Simulation summary

Formula & Symmetry & System & Functional & Remark & Ballistic conductance per width (Fermi level shifted by -0.2 eV) [G₀/nm] & Ballistic conductance per width (Fermi level shifted by -0.1 eV) [G₀/nm] & Ballistic conductance per width (Fermi level shifted by +0.1 eV) [G₀/nm] & Ballistic conductance per width (Fermi level shifted by +0.2 eV) [G₀/nm] \\
\hline
ScAl & Pm-3m & free-standing 0.72 nm thick (110) film, 3 atomic layers, 300 K, current along [001] & RPBE on rescaled r²SCAN geometries & not checked against measurements & 6.04 & 6.24 & 5.39 & 4.15 \\